Computed values

formula & system & method & remark & stable charge state q for EF anywhere in the Si0.75Ge0.25 band gap [e] \\
\hline
SiO2 on pseudomorphic Si0.75Ge0.25(001) with the in-plane lattice constant of Si & Si dangling bond (backed by two Si and one Ge, a model of the Pb1 centre) with Sb in place of the Si near the interface, z = 1.0 Å into Si0.75Ge0.25, with z = 0 at interface 1 & HISS & one site in one model; shallow levels aren't counted & 0.00 \\